According to GGA-PBEsol, NiPt5 (P4/mmm) (remark: doubtful) has a net magnetic moment μ of 0.16 Bohr magnetons per atom. According to PBEsol+SOC, PdMn2Cr (Fm-3m) (remark: doubtful: the cells may be in different spin or electronic states, so their differences needn't come from the stated change) has a net magnetic moment μ of 2.45 Bohr magnetons per atom. According to r2SCAN+D4, C6H13ClN2 (Cmc2_1) (external pressure of 2 GPa) has a calculated E_gap of 5.22 eV. At the EAM (force field) level, Pt7Ti (Fm-3m) shows a mean atomic volume of 15.2 Å3/atom.